Simulation summary

Crystal  Case  Method  Remark  no. of slab bonds still broken at the end
1L-MoS2  one impact of a neutral 25 eV Ne atom, 0° incidence along the surface normal, b = 1.44 Å and b = 1.89 Å for two top-layer S atoms, T_s = 0 K  RPBE molecular dynamics  not checked against measurements; one trajectory, not a mean  0.00